| Formula | Theory | Remark | Result |
|---|---|---|---|
| a-Si₂₀.₅Ca₆.₃P₅.₉Al₂.₁O₆₅.₂ | r2SCAN+rVV10 | a learned potential made the glass | cv (harmonic, 500 K) 0.942 J/(g K); cv (harmonic, 600 K) 1.00 J/(g K) |
| a-Hf₂₁.₃Sr₁₈.₁O₆₀.₆ | r2SCAN meta-GGA | a learned potential made the glass | static relative permittivity εr 14.742 |